Calculated properties

SrEu4Mg [P4/mmm]
functional: HSE06 hybrid DFT
magnetic moment per atom: 5.03 Bohr magnetons per atom

monoclinic Cu$_{5}$NiRh$_{2}$ [C2/m, No. 12]
functional: r2SCAN meta-GGA
magnetic moment per atom: 0.15 Bohr magnetons per atom

trigonal Al$_{6}$OsReU$_{4}$ [P-3m1, No. 164]
functional: GGA-PBEsol
magnetic moment per atom: 0.68 Bohr magnetons per atom

Cr2PdS6 [P-31m], at 2 GPa
functional: PBEsol+SOC
magnetic moment per atom: 0.49 Bohr magnetons per atom

hexagonal CoYGe [P6$_{3}$/mmc, No. 194], cell parameters taken from UCoGe
functional: DFT-LDA
magnetic moment per atom: 0.00 Bohr magnetons per atom

Fe2Co3Cu3 [P-4m2], +2% uniaxial strain along [110]
functional: GGA-PBEsol
magnetic moment per atom: 1.27 Bohr magnetons per atom

trigonal OsMnBaO$_{6}$ [P312, No. 149], parallel spins
functional: TM
magnetic moment per atom: 0.33 Bohr magnetons per atom

rhombohedral CuCo$_{9}$WTi [R3m, No. 160]
functional: r2SCAN meta-GGA
remark: doubtful
magnetic moment per atom: 0.86 Bohr magnetons per atom

orthorhombic V$_{2}$MgO$_{5}$ [Cmcm, No. 63], strained +3.38% in shear between [001] and [100]
functional: PBEsol+U
magnetic moment per atom: 0.25 Bohr magnetons per atom

tetragonal InFe$_{6}$Sb [P4/mmm, No. 123], +3.6% (001) biaxial strain, out-of-plane dimension fixed
functional: r2SCAN meta-GGA
magnetic moment per atom: 2.08 Bohr magnetons per atom

trigonal Re$_{2}$Mo$_{2}$S$_{3}$Te$_{5}$ [P3m1, No. 156], pressure: 0.5 GPa
functional: HSE06 hybrid DFT
magnetic moment per atom: 0.11 Bohr magnetons per atom

rhombohedral SnCoO$_{3}$ [R-3, No. 148]
functional: GGA-PBEsol
magnetic moment per atom: 0.60 Bohr magnetons per atom

Fe2Pd7 [Fmmm], spins alternating (110) planes
functional: r2SCAN meta-GGA
magnetic moment per atom: 0.00 Bohr magnetons per atom

rhombohedral VY$_{3}$O$_{6}$ [R3, No. 146]
functional: r2SCAN meta-GGA
magnetic moment per atom: 0.20 Bohr magnetons per atom

tetragonal FeRb$_{2}$F$_{5}$ [P4/mmm, No. 123], under uniaxial strain of +3% in the [001] direction
functional: TASK
magnetic moment per atom: 0.00 Bohr magnetons per atom

Mo3MnIr4 [Cmmm]
functional: GGA-PBEsol
magnetic moment per atom: 0.16 Bohr magnetons per atom